First-principles data

crystal & space group & system & theory & remark & result \\
\hline
Sb4STe5 & Pm & - & PET-OMat-S+D3(BJ) (machine-learned potential) & - & formation energy -0.15 eV/atom \\
RbKPtTe$_{2}$ & Imm2 & substitutional cesium impurity at the rubidium site, 1/8 substitution & hybrid DFT (HSE06) & - & computed widest gap near the Fermi level 1.609 eV; computed gap between filled and empty levels 1.609 eV \\
MgAgBi & P4/nmm & (001) facet, d$_{slab}$ = 20.6 Å & DFT (r2SCAN) & doubtful & work function 3.69 eV \\
SrScSb & P4/nmm & (100) facet, d$_{slab}$ = 9.0 Å & DFT (PBEsol) & - & work function 3.24 eV \\